SiCl4 adsorbed on the clean NiO(100) surface, non-dissociative adsorption, θ = 0.73 nm⁻²
functional: RPBE-D3//r2SCAN+rVV10
remark: not checked against measurements; no Hubbard U
adsorption energy, defined as E(adsorbate/surface) − E(surface) − E(free adsorbate): -1.36 eV

acetylacetone (enol) adsorbed on hydroxylated wurtzite ZnO(10-10), with 3.0 terminal OH, 3.0 bridging OH and 3.0 H2O per nm², non-dissociative adsorption, θ = 0.75 nm⁻²
functional: RPBE-D3//r2SCAN+rVV10
remark: not checked against measurements; at best metastable, as a reacted form is lower in r2SCAN+rVV10
adsorption energy, defined as E(adsorbate/surface) − E(surface) − E(free adsorbate): -0.62 eV